First-principles data

LaY2Mg3Ir2Pd (space group Amm2) by r2SCAN → elastic constant (C11) 119 GPa, elastic constant (C12) 70.5 GPa, elastic constant (C13) 75.6 GPa, elastic constant (C22) 124 GPa, elastic constant (C23) 62.2 GPa, elastic constant (C33) 116 GPa